Calculated properties

bare Ir(111), ordered monolayer of the carboxylic acid C7H6O2 (R-COOH → RCOO* + ½ H2, R = phenyl)
functional: BEEF-vdW on rev-vdW-DF2 geometries
remark: this kind of calculation missed its lab check
packing density with the lowest energy per molecule (out of 3.93, 4.49 and 5.24): 3.93 molecules/nm²

bare Cu(100), ordered monolayer of the thiol C6H5F9S (R-SH → RS* + ½ H2, R = 1H,1H,2H,2H-perfluorohexyl)
functional: r2SCAN+rVV10 on rev-vdW-DF2 geometries
remark: this kind of calculation missed its lab check; without the metal adatoms that real thiolates bind
packing density with the lowest energy per molecule (out of 2.25, 2.63 and 3.16): 2.25 molecules/nm²

α-Al2O3 (surface orientation (1-102), no adsorbates), ordered monolayer of the phosphonic acid C10H6F17O3P (R-PO(OH)2 → RPO3H* + H*, R = 1H,1H,2H,2H-perfluorodecyl, H* on a surface anion)
functional: BEEF-vdW on rev-vdW-DF2 geometries
remark: this kind of calculation missed its lab check; at one density or more, protons moved, so the layer isn't quite the equation's product
packing density with the lowest energy per molecule (out of 2.05, 2.74 and 3.08): 2.74 molecules/nm²

bare CoSi2(111), ending in a Si-Co-Si trilayer, ordered monolayer of the thiol C4H10S (R-SH → RS* + ½ H2, R = butyl)
functional: BEEF-vdW on rev-vdW-DF2 geometries
remark: this kind of calculation missed its lab check
packing density with the lowest energy per molecule (out of 3.28, 4.1 and 5.47): 3.28 molecules/nm²

bare (111)-oriented aluminum surface, ordered monolayer of the sulfonic acid C8H18O3S (R-SO3H → RSO3* + ½ H2, R = octyl)
functional: BEEF-vdW on rev-vdW-DF2 geometries
remark: this kind of calculation missed its lab check
packing density with the lowest energy per molecule (out of 3.63, 4.15 and 4.84): 3.63 molecules/nm²

bare (111)-oriented nickel surface, ordered monolayer of the carboxylic acid C13H10O2 (R-COOH → RCOO* + ½ H2, R = biphenyl-4-yl)
functional: rev-vdW-DF2
remark: this kind of calculation missed its lab check
packing density with the lowest energy per molecule (out of 3.21, 3.85 and 4.81): 4.81 molecules/nm²

bare rutile GeO2(110), ordered monolayer of the amine C12H27N (R-NH2 → RNH2*, R = dodecyl)
functional: r2SCAN+rVV10 on rev-vdW-DF2 geometries
remark: this kind of calculation missed its lab check; sensitive to the slab's thickness; at one density or more, not every molecule is bonded to the surface
packing density with the lowest energy per molecule (out of 2.8, 3.74 and 4.2): 2.80 molecules/nm²

bare Pt(111), ordered monolayer of the carboxylic acid C9H18O2 (R-COOH → RCOO* + ½ H2, R = octyl)
functional: r2SCAN+rVV10 on rev-vdW-DF2 geometries
remark: this kind of calculation missed its lab check
packing density with the lowest energy per molecule (out of 3.75, 4.28 and 5): 5.00 molecules/nm²

bare tetragonal SrTiO3(001), TiO2-ended, ordered monolayer of the sulfonic acid C6H6O3S (R-SO3H → RSO3* + H*, R = phenyl, H* on a surface anion)
functional: BEEF-vdW on rev-vdW-DF2 geometries
remark: this kind of calculation missed its lab check
packing density with the lowest energy per molecule (out of 2.2, 3.3 and 4.95): 3.30 molecules/nm²

clean (001) surface of monoclinic ZrO2, ordered monolayer of the thiol C4H10S (R-SH → RS* + H*, R = butyl, H* on a surface anion)
functional: optB88-vdW on rev-vdW-DF2 geometries
remark: this kind of calculation missed its lab check
packing density with the lowest energy per molecule (out of 2.48 and 3.73): 2.48 molecules/nm²

bare W(110), ordered monolayer of the carboxylic acid C12H24O3 (R-COOH → RCOO* + ½ H2, R = 11-hydroxyundecyl)
functional: BEEF-vdW on rev-vdW-DF2 geometries
remark: this kind of calculation missed its lab check; at one density or more, a carboxylate has bent over, and binds through its carbon too
packing density with the lowest energy per molecule (out of 3.54, 4.04 and 4.72): 4.04 molecules/nm²

pristine NiAl(110), ordered monolayer of the carboxylic acid C12H22O2 (R-COOH → RCOO* + ½ H2, R = undec-10-enyl)
functional: BEEF-vdW on rev-vdW-DF2 geometries
remark: this kind of calculation missed its lab check
packing density with the lowest energy per molecule (out of 3.46 and 4.33): 4.33 molecules/nm²

bare (0001)-oriented rhenium surface, ordered monolayer of the phosphonic acid C8H19O3P (R-PO(OH)2 → RPO3H* + ½ H2, R = octyl)
functional: r2SCAN+rVV10 on rev-vdW-DF2 geometries
remark: this kind of calculation missed its lab check
packing density with the lowest energy per molecule (out of 3.81, 4.36 and 5.08): 5.08 molecules/nm²

bare (0001) surface of θ-TaN ending in an Ta layer, ordered monolayer of the phosphonic acid C12H27O3P (R-PO(OH)2 → RPO3H* + ½ H2, R = dodecyl)
functional: BEEF-vdW on rev-vdW-DF2 geometries
remark: this kind of calculation missed its lab check; at one density or more, a head's P has sunk onto the metal, so it's no plain phosphonate; at one density or more, a packing with broken molecules is lower, so the layer may not last; at one density or more, a proton has passed between the heads, so the equation gives their average form; at one density or more, a packing that reacted further is lower, so the layer may not last
packing density with the lowest energy per molecule (out of 3.36, 3.84 and 4.48): 3.84 molecules/nm²

bare (110)-oriented tantalum surface, ordered monolayer of the carboxylic acid C13H10O2 (R-COOH → RCOO* + ½ H2, R = biphenyl-4-yl)
functional: optB88-vdW on rev-vdW-DF2 geometries
remark: this kind of calculation missed its lab check; at one density or more, a carboxylate has bent over, and binds through its carbon too
packing density with the lowest energy per molecule (out of 3.72, 4.35 and 5.21): 3.72 molecules/nm²

bare TiC(100), ordered monolayer of the thiol C12H26S (R-SH → RS* + ½ H2, R = dodecyl)
functional: optB88-vdW on rev-vdW-DF2 geometries
remark: this kind of calculation missed its lab check
packing density with the lowest energy per molecule (out of 3.57, 4.29 and 5.36): 3.57 molecules/nm²